Simulation summary

At the r2SCAN level, Mn$_{3}$Se$_{4}$ (space group Cmmm) shows a theoretical density of 5.37 g/cc, an energy relative to competing phases of 27 meV/atom, a cohesive energy (E$_{coh}$) of 3.63 eV atom⁻¹ and a DOS(E$_{F}$) of 0.30 per eV per atom.

At the PBE level, K2MoTe4 (space group I-42m) shows a formation energy from the elements of -0.42 eV atom⁻¹.

At the r2SCAN+U level, Pa$_{2}$CoO$_{6}$ (space group Immm) shows a theoretical density of 9.25 g/cc and an energy relative to competing phases of -3 meV/atom.

According to r2SCAN, double perovskite RuNiNd$_{2}$O$_{6}$ has a theoretical density of 7.54 g/cc and an energy relative to competing phases of -16 meV/atom.

At the r2SCAN+rVV10 level, Ra2HgAs2 (space group Ibam) shows a shear modulus G of 16 GPa and an elastic modulus (E) of 42 GPa.

At the r2SCAN+U fit to orders level, Fe$_{2}$Ra$_{3}$O$_{7}$ (space group Ccce) shows a spin-wave bandwidth from exchange constants fitted to magnetic orderings of 96 meV and a Weiss constant from a fit to ordered spin states of 341 K.

At the r2SCAN+rVV10 level, AgTaCl7 (space group C2/m) (remark: the magnetic order is undecided) shows a magnetic moment per atom of 0.11 Bohr magnetons per atom.

At the r2SCAN+rVV10 level, AuBiTe$_{2}$ (space group P3m1) shows an average volume per atom of 31.8 Å^3/atom.

According to r2SCAN, Na$_{2}$MnSO$_{4}$F$_{2}$ (space group Cmcm) (remark: the magnetic order is undecided) has a largest atomic magnetic moment of 4.15 Bohr magnetons, a spontaneous magnetization of 0.00 T and an energy by which FM order is favored over the best competing order of 0.0 meV per magnetic atom.

At the r2SCAN level, FeWTiB$_{2}$ (space group Cmmm) shows a formation energy from the elements of -0.63 eV atom⁻¹.

According to HSEsol, Pt$_{3}$Rb$_{2}$S$_{4}$ (space group Fmmm) has a formation energy from the elements of -0.89 eV atom⁻¹.

According to r2SCAN, Nb2W5Co6 (space group R3m) has a shear modulus G of 151 GPa and an elastic modulus (E) of 385 GPa.

At the r2SCAN+rVV10 level, Sn$_{2}$BF$_{7}$ (space group C2/m) (species: BF3, start: crystal) shows a maximum mass loss as BF$_{3}$ of 17.8 %.

At the r2SCAN level, Ruddlesden-Popper PbBa$_{2}$O$_{4}$ (space group I4/mmm) shows a reaction energy for O$_{2}$ evolution of 3.50 eV per molecule and a weight fraction released as O$_{2}$ in the first step of 2.9 %.

According to r2SCAN with spin-orbit coupling, Lu$_{3}$SbF$_{12}$ (space group Pm) has a r²SCAN band gap including spin–orbit coupling of 5.53 eV.

According to HSE06, PbLiF$_{3}$ (space group P4mm) has a calculated min. direct gap of 5.45 eV.

At the PBE level, Np$_{3}$SrAs$_{3}$ (space group R3c) shows a calculated bandgap energy of 0.00 eV.

At the r2SCAN level, CeScPaO6 (space group Imm2) (no spin) shows a theoretical density of 7.62 g/cc and a cohesive energy (E$_{coh}$) of 7.30 eV atom⁻¹.

At the HSE06 level, TlMgIBr2 (space group Pnma) shows a calculated bandgap energy of 3.51 eV.

At the HSE06 level, Al$_{2}$CaSe$_{4}$ (space group Ama2) shows a calculated bandgap energy of 3.64 eV.

At the r2SCAN level, Ba$_{5}$As$_{2}$Te$_{2}$ (space group C2/m) shows a theoretical density of 4.27 g/cc, an energy relative to competing phases of 56 meV/atom and a cohesive energy (E$_{coh}$) of 3.91 eV atom⁻¹.

At the GW (G0W0 from HSE06) level, K$_{2}$PH$_{2}$ (space group Imm2) (start: HSE06) shows a calculated bandgap energy of 2.99 eV.

According to r2SCAN, Cr$_{2}$Mn$_{2}$NiSe$_{6}$ (space group P-31c) has a formation energy from the elements of -0.77 eV atom⁻¹.

According to r2SCAN+rVV10, MgMnP2S6 (space group C2) has a calculated min. direct gap of 2.00 eV.